Simulation summary

a-Si4O5N2, reaction Si-O + HBr → Si-Br + H-O of one molecule with one Si-O bond, site selected for a low-energy activated complex, Si–O distance 1.62 Å, first shell of 2 O and 2 N for the attacked Si and 2 Si for the leaving O, Si–O–Si = 132°; r2SCAN on r2SCAN+rVV10 geometries (remark: not checked against measurements; a learned potential made the glass); pre-reactive complex energy relative to the separated reactants (free molecule and empty glass) -0.07 eV
BPSG with an atomic ratio B:P:Si = 3:2:14 (modeled as Si28B6P4O75), reaction B-O + HBr → B-Br + H-O of one molecule with one B-O bond, at one 1.37 Å bond between the attacked B (bonded to 3 O) and the leaving O (bonded to 1 B and 1 Si, bond angle 118°), selected for its low transition state; r2SCAN+rVV10 (remark: not checked against measurements; the glass is a bond-switching model); pre-reactive complex energy relative to the separated reactants (free molecule and empty glass) -0.41 eV
a-CaMgSi2O6, reaction Mg-O + NH3 → Mg-NH2 + H-O of one molecule with one Mg-O bond, at one 2.01 Å bond picked for a low transition state, with the attacked Mg bonded to 4 O, and the leaving O to 1 Si, 2 Mg and 1 Ca at angles of 87°, 113° and 126° to the bond; PBE0-D3(BJ) on r2SCAN+rVV10 geometries (remark: not checked against measurements; a learned potential made the glass; other bonds change too; the search is unsure in glasses with a metal); pre-reactive complex energy relative to the separated reactants (free molecule and empty glass) -0.46 eV
a-GeS2, reaction Ge-S + H2S → Ge-SH + H-S of one molecule with one Ge-S bond, for one 2.14 Å Ge–S bond chosen for its low-energy transition state, attacked Ge coordinated by 3 S, leaving S by 2 Ge, Ge–S–Ge angle 100°; PBE0-D3(BJ) on r2SCAN+rVV10 geometries (remark: not checked against measurements; a learned potential made the glass); pre-reactive complex energy relative to the separated reactants (free molecule and empty glass) -1.22 eV
hydrogenated a-C containing 36 atom % H (C96H54 supercell), reaction C=C + HBr → C(Br)-CH of one molecule with one C=C bond, at one 1.34 Å bond picked as typical, with the attacked C bonded to 1 H and 2 C, and the double bond's other C to 3 C at angles of 114° and 123° to the bond; r2SCAN+rVV10 (remark: not checked against measurements; the glass is a bond-switching model; other bonds change too; the molecule is no longer intact at the start); pre-reactive complex energy relative to the separated reactants (free molecule and empty glass) 0.11 eV
a-SiCN:H (21 at.% H, Si46N32C26H28), reaction Si-H + HCl → Si-Cl + H2 of one molecule with one Si-H bond, at one 1.49 Å bond picked for a low transition state and for a low product, with the attacked Si bonded to 1 H, 2 N and 1 C, and the leaving H to 1 Si; PBE0-D3(BJ) on r2SCAN+rVV10 geometries (remark: not checked against measurements; the glass is a bond-switching model; this glass's gap and easiest reactions may be those of defects); pre-reactive complex energy relative to the separated reactants (free molecule and empty glass) -0.31 eV
a-Si:H (10% H, H12Si108 cell), reaction Si-H + H2S → Si-SH + H2 of one molecule with one Si-H bond, Si–H bond of 1.5 Å selected to give a low product energy, with 1 H and 3 Si around the attacked Si and 1 Si on the leaving H; r2SCAN+rVV10 (remark: not checked against measurements; a learned potential made the glass; other bonds change too; some cells of the glass have a lower form); pre-reactive complex energy relative to the separated reactants (free molecule and empty glass) -0.33 eV
amorphous SiOCN with 11% H (modelled as Si40O40N18C10H14), reaction Si-O + HBr → Si-Br + H-O of one molecule with one Si-O bond, at one 1.62 Å bond picked as typical, with the attacked Si bonded to 3 O and 1 N, and the leaving O to 2 Si at an angle of 120° to the bond; r2SCAN on r2SCAN+rVV10 geometries (remark: not checked against measurements; the glass is a bond-switching model); pre-reactive complex energy relative to the separated reactants (free molecule and empty glass) -0.14 eV